Computed values

compound	space group	method	result
ZrAgGa	No. 189	DFT-r2SCAN	Zr 4d orbital occupancy per atom 3.0; zirconium 4d band centre (filled states only, Fermi level at zero) -1.93 eV; Ag 4d orbital occupancy per atom 9.7; silver 4d band centre (filled states only, Fermi level at zero) -5.43 eV; Ga 4s orbital occupancy per atom 1.2; gallium 4s band centre (filled states only, Fermi level at zero) -6.90 eV
AgGa6Al	No. 2	DFT-r2SCAN	Al 3p orbital occupancy per atom 2.1; aluminum 3p band centre (filled states only, Fermi level at zero) -4.18 eV
Mn2FeGe5	No. 118	DFT-r2SCAN	Mn 3d orbital occupancy per atom 5.9; manganese 3d band centre (filled states only, Fermi level at zero) -2.51 eV; Fe 3d orbital occupancy per atom 6.9; iron 3d band centre (filled states only, Fermi level at zero) -2.75 eV; Ge 4s orbital occupancy per atom 1.5; germanium 4s band centre (filled states only, Fermi level at zero) -8.93 eV
Pd5AuSb	No. 123	DFT-r2SCAN	Sb 5p orbital occupancy per atom 3.1; antimony 5p band centre (filled states only, Fermi level at zero) -4.43 eV
LaNiAsN	No. 129	DFT-r2SCAN	La 5d orbital occupancy per atom 1.7; lanthanum 5d band centre (filled states only, Fermi level at zero) -3.39 eV; La 4f orbital occupancy per atom 0.2; lanthanum 4f band centre (filled states only, Fermi level at zero) -2.42 eV; Ni 3d orbital occupancy per atom 8.9; nickel 3d band centre (filled states only, Fermi level at zero) -2.24 eV
Rb4KHg3F12	No. 229	DFT-r2SCAN	F 2p orbital occupancy per atom 5.7; fluorine 2p band centre (filled states only, Fermi level at zero) -2.74 eV
AuCr2HS4	No. 187	DFT-r2SCAN	Au 5d orbital occupancy per atom 9.6; occupied Au 5d band center relative to the valence band maximum -2.93 eV; Cr 3d orbital occupancy per atom 4.7; occupied Cr 3d band center relative to the valence band maximum -2.20 eV; H 1s orbital occupancy per atom 0.6; occupied H 1s band center relative to the valence band maximum -6.11 eV
Sc5Ru6Sn	No. 65	DFT-r2SCAN	Sc 3d orbital occupancy per atom 1.8; scandium 3d band centre (filled states only, Fermi level at zero) -1.83 eV; Ru 4d orbital occupancy per atom 7.6; ruthenium 4d band centre (filled states only, Fermi level at zero) -1.68 eV; Sn 5s orbital occupancy per atom 1.2; tin 5s band centre (filled states only, Fermi level at zero) -8.29 eV
Cs2TiI2Cl4	I4/mmm	r²SCAN+rVV10	Cs 5p orbital occupancy per atom 6.0; occupied Cs 5p band center relative to the valence band maximum -7.00 eV; Ti 3d orbital occupancy per atom 2.5; I 5p orbital occupancy per atom 5.4; occupied I 5p band center relative to the valence band maximum -0.92 eV; Cl 3p orbital occupancy per atom 5.5
Hf3Mn2Ga4	No. 12	DFT-r2SCAN	Ga 4p orbital occupancy per atom 2.5; gallium 4p band centre (filled states only, Fermi level at zero) -3.28 eV
Rb3NaTiO4	No. 14	DFT-r2SCAN	Rb 4p orbital occupancy per atom 6.0; occupied Rb 4p band center relative to the valence band maximum -9.70 eV; Ti 3d orbital occupancy per atom 2.2; occupied Ti 3d band center relative to the valence band maximum -1.58 eV; O 2p orbital occupancy per atom 5.1; occupied O 2p band center relative to the valence band maximum -0.98 eV
TiNb6Au	No. 38	DFT-r2SCAN	Ti 3d orbital occupancy per atom 2.8; titanium 3d band centre (filled states only, Fermi level at zero) -1.31 eV; Nb 4d orbital occupancy per atom 4.3; niobium 4d band centre (filled states only, Fermi level at zero) -1.80 eV; Au 5d orbital occupancy per atom 9.4; gold 5d band centre (filled states only, Fermi level at zero) -5.49 eV
Ta5W4	No. 139	DFT-r2SCAN	Ta 5d orbital occupancy per atom 4.0; tantalum 5d band centre (filled states only, Fermi level at zero) -2.04 eV; W 5d orbital occupancy per atom 5.0; tungsten 5d band centre (filled states only, Fermi level at zero) -2.16 eV
Na2Mn3Cl8	No. 166	r²SCAN+U	Mn 3d orbital occupancy per atom 5.2; occupied Mn 3d band center relative to the valence band maximum -2.75 eV; Cl 3p orbital occupancy per atom 5.7; occupied Cl 3p band center relative to the valence band maximum -2.33 eV
K2TiTeO6	No. 146	DFT-r2SCAN	Te 5p orbital occupancy per atom 1.2; occupied Te 5p band center relative to the valence band maximum -4.59 eV; O 2p orbital occupancy per atom 5.0; occupied O 2p band center relative to the valence band maximum -1.67 eV
LaSc4Si4	No. 19	DFT-r2SCAN	Si 3p orbital occupancy per atom 3.2; silicon 3p band centre (filled states only, Fermi level at zero) -2.59 eV